Computed values

* low-density non-crystalline InGaZnO₄ (mass density 5.24 g/cm³), Zn atom (bonded to 4 O; 2.59 Å from the defect) at interstitial H (charge +1; as a hydroxyl; nearest metals In at 2.6 Å, Zn at 2.6 Å, Ga at 2.7 Å, In at 2.8 Å and Zn at 2.8 Å): HSE06 on r2SCAN geometries (remark: such values missed their lab check; a learned potential made the glass) C_Q (e²qQ/h) of ⁶⁷Zn 29.0 MHz